Simulation summary

DD-PBE0 on HSE06 geometries gives Nb substituting for Hf next to F at an interstitial site in monoclinic HfO2 (space group P2_1/c) (charge -2, spin 1, about C1 symmetry, nucleus: Hf with 7 O at 2.01 to 2.27 Å, 3.37 Å from the atom with the most spin) (remark: hardly checked against measurements for such a metal; the isotropic part lacks core polarization) an isotropic hyperfine coupling constant of ¹⁷⁷Hf of 6.92 MHz and a dipolar ¹⁷⁷Hf hyperfine coupling constant T (A∥ = a_iso + 2T) of -0.16 MHz.